Compound  System  Theory  Remark  Result
a-TiO<sub>2</sub>  reaction Ti-O + H2 → Ti-H + H-O of one molecule with one Ti-O bond, for a single typical 2.22 Å bond, target Ti 6-fold coordinated by O, leaving O 4-fold by Ti at 101°, 109° and 141° to the bond  r2SCAN+rVV10  barely checked against measurements; a learned potential made the glass; other bonds change too; probably about 0.2 eV too low, to judge by coupled cluster on molecules; the search is unsure in glasses with a metal; reducing the cations instead may be far more favourable  activation barrier (from the molecule's lowest state beside the bond) 1.81 eV
Cl-covered Si(001)-2×1, with one C atom just under the site  reaction SiCl2(g) + Cl* → SiCl3* (insertion in a surface bond) at a surface Si atom, lateral cell area of 2.36 nm²  ωB97M-V//r2SCAN+rVV10 with a CCSD(T) cluster correction  not checked against measurements  activation barrier (from the adsorbed state) 0.48 eV; transition-state energy (relative to the separated reactants) 0.17 eV; reverse barrier 1.47 eV; overall barrier (largest rise from any state to a later one) 0.48 eV